Calculated properties

Q: What does ωB97M-V//r²SCAN+rVV10 give for CH<sub>4</sub> on chlorinated m-HfO<sub>2</sub>(-111) with 2.3 on-top and 6.9 bridge-bonded Cl per nm² (associative (non-dissociative) adsorption at 0.76 nm⁻²) (remark: not checked against measurements)?
A: The ΔE<sub>ads</sub> (negative means binding) is -0.18 eV.

Task: estimate the r²SCAN+rVV10 result for AlMe2Cl adsorbed on GaN(0001), with H on three in four of the top Ga atoms (coverage 0.95 per nm², intact) (remark: not checked against measurements; the slab has an unscreened polarization field; counts from the monomer, though the vapour can be largely dimers; a bond of the surface opens).
Answer: ΔE<sub>ads</sub> (negative means binding) -1.94 eV

Q: What does RPBE-D3//r²SCAN+rVV10 give for AlCl3 adsorbed on Ge(111), with one H on each top Ge atom (coverage 0.80 per nm², intact) (remark: not checked against measurements; counts from the monomer, though the vapour can be largely dimers)?
A: The ΔE<sub>ads</sub> (negative means binding) is -0.73 eV.

Task: estimate the rev-vdW-DF2 result for F adsorbed atomically on IrSi(011) with Si termination (axes b < a < c) (remark: this method missed its lab check).
Answer: binding energy to the surface (negative if bound) -5.52 eV and ΔE<sub>f</sub> [HF(g)/H<sub>2</sub>(g) reference] -1.63 eV

Task: estimate the vdW-DF2 result for Ti(C5Me5)(OMe)3 adsorbed on bare Cu(111) (associative (non-dissociative) adsorption at 0.67 nm⁻²) (remark: the same calculation in r2SCAN+rVV10 missed its lab check).
Answer: ΔE<sub>ads</sub> (negative means binding) -0.80 eV

Q: What does RPBE//rev-vdW-DF2 give for HI on the Al-terminated (110) surface of Al<sub>3</sub>Ti (remark: the same calculation in rev-vdW-DF2 missed its lab check; some starts fell apart, so it may be short-lived)?
A: The binding energy to the surface (negative if bound) is 0.02 eV.

Q: What does rev-vdW-DF2//r²SCAN+rVV10 give for CO2 adsorbed on amorphous Si3N4 with 4.3 NH2 and 4.3 NH per nm² (coverage 0.86 per nm², intact) (remark: not checked against measurements; one small patch, and a learned potential made the glass; the surface is metastable, as it has a lower form; at best metastable, as a reacted form is lower in r2SCAN+rVV10)?
A: The ΔE<sub>ads</sub> (negative means binding) is -0.38 eV.

Q: What does r²SCAN+rVV10//rev-vdW-DF2 give for H2O adsorbed on Ru(0001) precovered with 9.8 CO per nm² (1.02 nm² cell) (remark: the same calculation in rev-vdW-DF2 missed its lab check on clean surfaces)?
A: The binding energy to the surface (negative if bound) is -1.25 eV and the change in E<sub>ads</sub> with respect to the pristine surface (positive = less strongly bound) is -0.50 eV.

Q: What does r²SCAN+rVV10 give for H<sub>2</sub>O on the fully Si–Cl terminated Si(111) surface (associative (non-dissociative) adsorption at 0.87 nm⁻²) (remark: not checked against measurements)?
A: The ΔE<sub>ads</sub> (negative means binding) is -0.14 eV.

Q: What does r²SCAN+rVV10//rev-vdW-DF2 give for CH<sub>3</sub>CH<sub>2</sub>CH<sub>3</sub>* on Ir(211) (remark: the same calculation in rev-vdW-DF2 missed its lab check)?
A: The binding energy to the surface (negative if bound) is -0.71 eV and the ΔE<sub>f</sub> [CH<sub>4</sub>(g)/H<sub>2</sub>(g) reference] is 0.80 eV.

Q: What does HSE06-D3//r²SCAN+rVV10 give for Si2Cl6 adsorbed on bare bixbyite Y2O3(111) (coverage 0.52 per nm², intact) (remark: not checked against measurements; at best metastable, as a reacted form is lower in r2SCAN+rVV10)?
A: The ΔE<sub>ads</sub> (negative means binding) is -2.85 eV.

Q: What does rev-vdW-DF2 give for pyrrole adsorbed on bare C54-TiSi2(001) (associative (non-dissociative) adsorption at 0.64 nm⁻²) (remark: not checked against measurements; the thin slab distorts; the surface is metastable, as it has a lower form)?
A: The ΔE<sub>ads</sub> (negative means binding) is -1.20 eV.

Task: estimate the ωB97M-V//r²SCAN+rVV10 result for TiCl<sub>4</sub> on an unpassivated rutile GeO<sub>2</sub>(110) surface (associative (non-dissociative) adsorption at 0.93 nm⁻²) (remark: not checked against measurements; partly dissociated, with a bond stretched by over 18%; depends on the slab's thickness; at best metastable, as a reacted form is lower in r2SCAN+rVV10).
Answer: ΔE<sub>ads</sub> (negative means binding) -1.54 eV

Q: What does vdW-DF2 give for HfCp2Cl2 adsorbed on TiN(111), with a full layer of O in the places of the next N (associative (non-dissociative) adsorption at 1.08 nm⁻²) (remark: not checked against measurements; an idealized termination; a bond of the surface opens)?
A: The ΔE<sub>ads</sub> (negative means binding) is -1.39 eV.

Task: estimate the r²SCAN+rVV10//rev-vdW-DF2 result for ScCp3 adsorbed on Al/Sc-terminated Al3Sc(111) (remark: the same calculation in rev-vdW-DF2 missed its lab check).
Answer: binding energy to the surface (negative if bound) -1.48 eV and E<sub>form</sub> (ref. Sc(s), CH<sub>4</sub>(g), H<sub>2</sub>(g)) 15.15 eV

Q: What does ωB97M-V//r²SCAN+rVV10 give for H<sub>2</sub>O on unpassivated GaAs(110) (associative (non-dissociative) adsorption at 0.74 nm⁻²) (remark: the same calculation in r2SCAN+rVV10 missed its lab check)?
A: The ΔE<sub>ads</sub> (negative means binding) is -0.93 eV.